Computed values

scheelite-type PbWO₄ (0 0 1) (6.1 Å film) was studied in GGA-PBE, where its mean distance to the nearest neighbour equals 1.917 Å, its distance between the film's outermost nuclei equals 4.788 Å and its shortest distance between two atoms equals 1.756 Å.

monoclinic WMo₂Ge₄Si₂ (0 0 1) (C2/m, monoclinic) (6.2 Å film) was studied in GGA-PBE, where its density of states within about 0.2 eV of the Fermi level equals 0.680 states/eV per atom.

Within GGA-PBEsol, Mg3ZnSi4N8 (P1) is found to have a mean distance from Mg to its 4 nearest neighbours of 2.086 Å.

Within LDA, orthorhombic TiNiSi₂ (1 0 0) (Pmn2₁, orthorhombic) (3.8 Å film) is found to have a density of states within about 0.2 eV of the Fermi level of 0.595 states/eV per atom.

Within WC, tetragonal TiNbO₄ (1 0 0) (I-4m2, tetragonal) (5.9 Å film) is found to have a work function of 3.67 eV.

A 2D form of TiW₂Se₃Te₃ was studied in GGA-PBE (remark: doubtful: the cell and its end members may not have kept one structure), where its energy of mixing from TiSeTe and WSeTe as such sheets equals 63.33 meV/atom.

A Sb dopant on a S site in cubic ordered CdS₀.₇₅Se₀.₂₅ (P-43m, cubic) (1 in 12) was studied in PBE+D3, where its calculated widest gap near the Fermi level equals 0.451 eV and its calculated gap between filled and empty levels equals 0.000 eV.

A 2D form of trigonal NbSSe (P3m1, trigonal) (1 layer) was studied in LDA, where its density of states within about 0.2 eV of the Fermi level equals 0.682 states/eV per atom.

Within r²SCAN, TaV5N6 (P-62m) is found to have a volume of 8.9 Å³ per atom.

SnCN2H5IBr2 (Pm) was studied in PBEsol+D3, where its volume equals 17.6 Å³ per atom.

A neutral B interstitial defect in trigonal Hf₄Al₂CN (P-3m1, trigonal) (32-atom cell) was studied in GGA-PBE, where its largest shift of a host atom equals 0.274 Å.

Within GGA-PBEsol, a neutral Si vacancy in Ni3RuSi8 (Pm-3m) (24-atom cell) is found to have a density of states within about 0.4 eV of the Fermi level of 0.342 states/eV per atom.